Computed values

CuAlTeSe [Cc], calculated at 600 K; DFT-r2SCAN; frequency at which the normalised accumulated lattice thermal conductivity reaches 50%: 32 cm^-1; frequency at which the normalised accumulated lattice thermal conductivity reaches 90%: 72 cm^-1
Hg$_{3}$TeSe$_{2}$ [Cc]; r2SCAN+rVV10 (remark: may be too low, without LO-TO splitting); largest phonon frequency in the Brillouin zone: 176 cm^-1
Sn$_{2}$Se$_{3}$S [Pm], calculated at 300 K; r2SCAN+rVV10; median phonon mean free path for heat conduction: 41 nm; median speed of heat-carrying phonons: 2.4 km s⁻¹; median lifetime of the phonons responsible for heat conduction: 14 ps
AlB2-type YB2 [P6/mmm]; DFT-r2SCAN; elastic compliance sum S$_{11}$ + S$_{12}$ at 0 K: 2.65 1/TPa; 0 K compliance matrix element S$_{13}$: -0.57 1/TPa; 0 K compliance matrix element S$_{33}$: 3.12 1/TPa